Computed values

With r2SCAN+rVV10, we obtain for a top Ni atom (originally bonded to 5 F) carrying 1 OCH3 (the surface has 1 F fewer) on NiF2(110) (1.20 nm² cell) a net Bader charge on the Ni atom of 1.43 e, a net Bader charge of all ligands of -0.56 e, an outward relaxation of the Ni atom of 0.00 Å, a minimum bond length of the Ni atom to the surface of 1.95 Å and a remaining back-bond count of the Ni atom to the surface of 4.